Compound	System	Method	Remark	Mean length of the stretching bonds [Å]
OH-terminated α-cristobalite SiO2(101) with 4.9 single Si-OH groups per nm²	band of the O-H stretch of weakly hydrogen-bonded OH bonded to Si (the higher in wavenumber of 2 such; 2 modes per cell) at the reacting site before the step O-H* + SiH3(NiPr2) → O-SiH3* + HNiPr2, cell covering 1.6 square nanometres	PBEsol	-	0.979
amorphous InGaZnO4 with 6.9 OH/nm²	band of the Zn-O stretch of OH bonded to two Zn (one mode per cell) at the reacting site after the step O-AlCl2* + H2O → O-AlCl(OH)* + HCl (earlier: AlCl3 monomer binds at O-H and loses Cl as HCl), cell covering 1.2 square nanometres	r2SCAN+rVV10	one small patch, and a learned potential made the glass; the product may have lower forms	2.015